DFT results

FeVTe3 (P21/m) / r2SCAN+rVV10 / formation energy from the elements -0.3 eV atom⁻¹
HfTe (P4/nmm) / r2SCAN+rVV10 / net magnetization 0.0 Bohr magnetons per atom
X1-Sm2SiO5 / r2SCAN / formation energy from the elements -3.6 eV atom⁻¹
Hg2CdSe2S (Cmc21) / r2SCAN / net magnetization 0.0 Bohr magnetons per atom